{"formula": "amorphous phase of In-Ga-Zn-O with 3:2:1 cation stoichiometry", "case": "O atom (bonded to 1 In, 1 Ga and 1 Zn; 2.88 Å from the defect) at interstitial H (charge +1; as a hydroxyl; nearest metals Ga at 2.5 Å, In at 2.7 Å, Zn at 2.8 Å, Ga at 3.1 Å and In at 3.1 Å)", "xc": "r²SCAN", "remark": "not checked against measurements; a learned potential made the glass; includes a lasting rearrangement of the glass; without the cell's charged background, about 0.2 eV higher per unit of positive charge; with the core hole its sign may differ", "initial-state O 1s binding-energy shift (relative to its element's mean in the defect-free film) [eV]": 0.01, "initial-state O 1s binding-energy shift (relative to the same atom without the defect) [eV]": 0.21}
{"formula": "Ga vacancy-3H complex in the near-interface region of Al₂SiO₅ on GaN(0001)", "case": "3.5 Å deep in GaN, interface 1, Ga-face (0001) GaN/Al₂SiO₅", "xc": "HSE06", "remark": "one site in one model; a metastable level; this method missed its lab check", "transition level above valence band of GaN (+1/0) [eV]": 0.48}
{"formula": "amorphous phase of In-Ga-Zn-O with 1:4:1 cation stoichiometry", "case": "O atom (bonded to 2 Ga and 1 Zn; 2.90 Å from the defect) at an O vacancy holding two H (charge 0; as two H on metals; the missing O was bonded to 1 In, 1 Ga and 1 Zn; nearest metals Ga at 1.7 Å, Zn at 2.1 Å, In at 2.3 Å, Ga at 3.3 Å and Ga at 3.7 Å)", "xc": "LAK on r2SCAN geometries", "remark": "such values missed their lab check; a learned potential made the glass", "quadrupole coupling C_Q of ¹⁷O [MHz]": 6.13}
{"formula": "amorphous InZnO_x (In/Zn = 2/1)", "case": "O atom (bonded to 1 In and 3 Zn; 2.60 Å from the defect) at interstitial H (charge -1; as H on metal; nearest metals Zn at 2.0 Å, In at 2.0 Å, Zn at 2.0 Å, Zn at 2.3 Å and Zn at 3.1 Å)", "xc": "HSE06 on r2SCAN geometries", "remark": "such values missed their lab check; a learned potential made the glass; it may ionize in a larger cell; usually not the lowest form at this charge", "quadrupole coupling C_Q of ¹⁷O [MHz]": 2.72}
{"formula": "indium monophosphide", "sg": "F-43m, No. 216", "case": "Si substituting for In at the P core of the full 60° dislocation, Burgers vector 1/2⟨110⟩, line along ⟨110⟩, glide plane (111), core structure: glide set, with a 5/7 ring and a single period, one defect per 16.7 Å of line", "xc": "dielectric-dependent r2SCAN hybrid on r2SCAN geometries", "remark": "the same calculation in r2SCAN missed its lab check in Si; includes the potential of a charged line, which depends on the cell", "binding energy to the dislocation (positive if they attract, charge +1) [eV]": 0.84}
{"formula": "amorphous InGaO_x (In/Ga = 1/5)", "case": "O atom (bonded to 3 Ga; 3.16 Å from the defect) at interstitial H (charge -1; as a hydroxyl; nearest metals Ga at 2.6 Å, In at 2.7 Å, Ga at 2.8 Å, Ga at 2.9 Å and Ga at 3.2 Å)", "xc": "r²SCAN", "remark": "not checked against measurements; a learned potential made the glass; metals trap two of the electrons, and in HSE06 such forms are almost never as stable as charge +1; includes a lasting rearrangement of the glass; without the cell's charged background, about 0.2 eV higher per unit of positive charge; with the core hole its sign may differ", "initial-state O 1s binding-energy shift (relative to its element's mean in the defect-free film) [eV]": -0.17, "initial-state O 1s binding-energy shift (relative to the same atom without the defect) [eV]": -0.72}
{"formula": "gas-phase dissociation YCl2(NEt2)⁻ (rearranged) → YCl2 + NEt2⁻", "xc": "ωB97M-V//ωB97X-D3(BJ)", "remark": "not checked against measurements", "dissociation energy at 0 K [eV]": 4.07}
{"formula": "amorphous phase of In-Ga-Zn-O with 2:3:1 cation stoichiometry", "case": "O atom (bonded to 3 Ga; to 1 In and 3 Ga without the defect; 2.73 Å from the defect) at an O vacancy holding two H (charge +2; as one H on metal and a hydroxyl; the missing O was bonded to 1 In and 2 Ga; nearest metals Ga at 1.8 Å, In at 2.2 Å, Ga at 2.5 Å, Ga at 3.4 Å and Ga at 3.8 Å)", "xc": "LAK on r2SCAN geometries", "remark": "such values missed their lab check; a learned potential made the glass", "quadrupole coupling C_Q of ¹⁷O [MHz]": -3.25}